DFT (r2SCAN) predicts that an O atom (bonded to 1 In and 2 Ga; 3.86 Å from the defect) at interstitial H (charge -1; as a hydroxyl; nearest metals Ga at 2.4 Å, In at 2.5 Å, Zn at 2.7 Å, In at 2.9 Å and In at 3.0 Å) in InGaZnO4 (amorphous, low density, 4.75 g/cm³) (remark: not checked against measurements; a learned potential made the glass; metals trap two of the electrons, and in HSE06 such forms are almost never as stable as charge +1; without the cell's charged background, about 0.2 eV higher per unit of positive charge; with the core hole its sign may differ) has an initial-state contribution to the O 1s binding energy shift from the average over O atoms in the defect-free film of 0.20 eV and an initial-state oxygen 1s core-electron binding energy minus that of the same atom without the defect of 0.03 eV.